DFT (PBEsol) run on Ba2CaSi6 (P-3m1) finished: formation energy per atom = -0.40 eV atom⁻¹
DFT (PBE) run on MnCoNi2 (F-43m) finished: formation energy per atom = 0.06 eV atom⁻¹